Computed values

[r²SCAN] Pu2Pt in Pnma: μ_0M_s = 1.82 T, spin polarization at the Fermi level = 71 %
[r²SCAN] AgLa2Pd4Si3 in P-4m2, No. 115: electric field gradient V_zz at La = -4.90 ×10²¹ V/m², asymmetry parameter η of the La EFG tensor = 0.55, magnitude of e²qQ/h at the La site = 24.4 MHz, highest NQR transition frequency for La = 5.07 MHz, electric field gradient V_zz at Ag = 8.78 ×10²¹ V/m², asymmetry parameter η of the Ag EFG tensor = 0.00
[HSE06] La3OS3 in Pnma, No. 62: computed energy band gap = 0.2 eV
[r²SCAN] Ga3MnNi2 in P4/mmm, No. 123 (remark: metallic, and in good metals electrons carry most of the heat): B/G ratio = 2.44, longitudinal elastic wave velocity (v_l) = 5.04 km s⁻¹, transverse speed of sound = 2.60 km s⁻¹, mean acoustic wave velocity = 2.91 km s⁻¹, θ_Debye = 372 K, glass limit of κ_lat = 1.1 W/m-K
[r²SCAN] F12KSc3Tl2 in R-3m, No. 166: 3d-projected electron count per Sc site in the occupied bands = 1.0, mean energy of the filled scandium 3d states measured from the valence band edge = -3.54 eV, 2p-projected electron count per F site in the occupied bands = 5.6, mean energy of the filled fluorine 2p states measured from the valence band edge = -2.70 eV
[r²SCAN] LiSr2Ge3 in Fmmm (remark: metallic, and in good metals electrons carry most of the heat): B/G ratio = 1.26, longitudinal elastic wave velocity (v_l) = 4.52 km s⁻¹, transverse speed of sound = 2.81 km s⁻¹, mean acoustic wave velocity = 3.10 km s⁻¹, θ_Debye = 315 K, glass limit of κ_lat = 0.66 W/m-K
[r2SCAN+rVV10] AtCd2Sb in I-42d, No. 122: valence-band separation E_v1 − E_v2 = 0.00 eV
[r²SCAN] TlIrF6 in R-3m: E_form = -1.8 eV/atom
[r²SCAN] W5Ge3 in I4/mcm: mean Bader effective charge Q_B of W = 0.34 e, mean Bader effective charge Q_B of Ge = -0.57 e
[r2SCAN+rVV10 shifted to the HSE06 gap] C22H14Cl2F4N6O2Zn in C2, No. 5: lowest photon energy with direct absorption coefficient α_dir ≥ 1 μm⁻¹ = 3.33 eV, computed absorption onset energy minus bandgap = 0.03 eV, lowest photon energy with direct absorption coefficient α_dir ≥ 10 μm⁻¹ = 3.57 eV, optical absorption coefficient for vertical transitions at a wavelength of 589 nm = 0.00 per μm, ideal solar cell efficiency η (thickness L = 0.5 μm, direct absorption) = 2.0 %
[r2SCAN+U+rVV10 shifted to the HSE06 gap] Br2ClMo in Pmmn, No. 59: lowest photon energy with direct absorption coefficient α_dir ≥ 1 μm⁻¹ = 3.27 eV, computed absorption onset energy minus bandgap = 0.12 eV, lowest photon energy with direct absorption coefficient α_dir ≥ 10 μm⁻¹ = 3.50 eV, optical absorption coefficient for vertical transitions at a wavelength of 589 nm = 0.00 per μm, ideal solar cell efficiency η (thickness L = 0.5 μm, direct absorption) = 2.4 %
[r²SCAN] PbCr3S5 in C2/m: magnetization M = 0.0 μB/atom